Crystal & Space group & Case & Method & Remark & Result \\
\hline
amorphous InGaZnO4 (cooled at 270 K/ps) & - & H atom (of a hydroxyl; nearest O at 0.982 and 1.72 Å; its O has Ga at 1.96 Å (which has 5 O), Ga at 1.99 Å (5 O)) at interstitial H (charge -1; as a hydroxyl; nearest metals Ga at 2.6 Å, Zn at 2.6 Å, Ga at 2.7 Å, Zn at 2.7 Å and In at 3.0 Å) & r2SCAN & such values missed their lab check, which had only other elements; a learned potential made the glass; it may ionize in a larger cell; metals trap two of the electrons, and in HSE06 such forms are almost never as stable as charge +1; includes a lasting rearrangement of the glass & ²H quadrupole coupling C_Q (eQV_zz/h) 0.237 MHz; quadrupolar asymmetry 0.01 \\
gas-phase reaction GeMe3(nPr) → GeMe3 + nPr & - & - & a collision-limit estimate on r²SCAN-D4//PBE0-D3(BJ) & not checked against measurements & common logarithm of an upper bound on the high-pressure-limit rate constant in s⁻¹ at 200 °C -12.6; common logarithm of an upper bound on the high-pressure-limit rate constant in s⁻¹ at 300 °C -6.9; common logarithm of an upper bound on the high-pressure-limit rate constant in s⁻¹ at 400 °C -2.9 \\
scission of chemisorbed W(C6H6) into adsorbed W and adsorbed C6H6 on tetragonal WSi2(112) terminated by Si & - & - & rev-vdW-DF2 & this method missed its lab check; only an estimate, as no saddle converged & intrinsic activation energy of the surface step, from the adsorbed reactant 2.33 eV \\
RhBe & Pm-3m & - & TASK & not checked against measurements & ρ₀λ product (constant mean free path approximation) 5.54 ×10⁻¹⁶ Ω m² \\